With GGA-PBE, we obtain for wolframite-type GaTaO₄ (P2/c) a net magnetic moment μ of 0.00 μ_B/atom.
With HSE06 hybrid DFT, we obtain for Cu3BS3 (P63) a formation energy of -0.27 eV per atom.